DFT results

compound	space group	case	theory	remark	result
V$_{6}$FeNi$_{6}$	R-3m, no. 166	-	DFT-PBE	-	V/N 11.9 A^3/atom
Zr$_{2}$VS$_{4}$Te$_{2}$	Cm, no. 8	[010]–[001] shear strain: +3%	r2SCAN+D3(BJ)	-	magnetic moment per atom 0.15 μ_B/atom
Zr$_{2}$TiWSi$_{4}$	Pm, no. 6	+1.5% (001) biaxial strain	DFT-r2SCAN	-	maximum first-shell bond length around tungsten 2.840 Å; strain along the (001) plane normal -1.372 %
hexagonal lanthanum oxysulphide	P-3m1, no. 164	-1% strain applied along the [1-100] axis	DFT (LDA)	-	E$_{strained}$ − E$_{unstrained}$ 0.788 meV per atom; σ (uniaxial, tension positive) -1.347 GPa
PbH$_{3}$Br	Cmc2$_{1}$, no. 36	-	MACE-MPA-0+D3(BJ) (machine-learned potential)	doubtful: it relaxed to a cell whose proportions differ from the given one's by over 8%	V/N 21.6 A^3/atom
HfTi$_{2}$VO$_{8}$	C222, no. 21	-	SCAN	-	magnetic moment per atom 0.08 μ_B/atom
W$_{4}$S$_{2}$Te$_{3}$Se$_{3}$	Pm, no. 6	-	r2SCAN+rVV10	-	bulk modulus B$_{0}$ 49 GPa
Sc$_{6}$TeSe	Amm2, no. 38	+3% (001) biaxial strain	DFT-r2SCAN	doubtful: the average over energy may be far from the value at the Fermi level itself, and can even change the other way	DOS near E$_{F}$ (about ±0.2 eV) 1.160 states/eV per atom